Computed values

| crystal | symmetry | case | theory | energy relative to the unstrained cell [meV/atom] | uniaxial stress, positive in tension [GPa] |
|---|---|---|---|---|---|
| rhombohedral graphite (C) | R-3m | +2% uniaxial strain along [11-20], other dimensions held | DFT-LDA | 10.87 | 20.89 |